Computed values

A Li_Mg center in monoclinic MgIn2 (space group C2/c) (1 out of 8) was studied in PBEsol, where its average DOS within approximately ±0.4 eV of the Fermi level equals 0.400 states/eV per atom.